At the DFT-HSE06 level, barium disilicate (#152) shows a theoretical bandgap energy of 5.93 eV.

At the DFT-r2SCAN level, Cs2NdScTe4 (Pmma) (remark: 4f levels left out) shows a theoretical bandgap energy of 1.34 eV.

At the DFT-r2SCAN level, TiSi2O6 (#15) shows a theoretical bandgap energy of 3.88 eV.

According to DFT-r2SCAN, Sc2Zr3In10Pb5 (#22) has a theoretical bandgap energy of 0.00 eV.

According to r²SCANh, CdZnAsI (#33) has a theoretical bandgap energy of 2.01 eV.

According to DFT-HSE06, Sr3AlHO4 (#140) has a theoretical bandgap energy of 6.05 eV.

According to DFT-HSE06, beta-tin tetraborate has a theoretical bandgap energy of 4.79 eV.

According to DFT-r2SCAN, WIr6 (#176) has a theoretical bandgap energy of 0.00 eV.